First-principles data

Within r²SCAN, a water interstitial (H2O or 2 OH) in a-InGaZnO4 (quench rate 270 K ps⁻¹) (at a site beside a void where it rests at charge 0 as two hydroxyls, with O bonded to Ga at 1.91 Å, In at 2.22 Å, Zn at 2.35 Å, and O bonded to Zn at 2.00 Å, Zn at 2.06 Å, In at 2.25 Å) (remark: a learned potential made the glass; not checked against measurements, and a related check on crystals missed; one site in one model; includes a lasting rearrangement of the glass) is found to have a reaction energy for dissociation of the molecule into two hydroxyls of -0.90 eV.